First-principles data

Within PET-OMat-S (machine-learned potential), CrMoN$_2$ (space group P3m1) is found to have an elastic constant C44 of 192.7 GPa.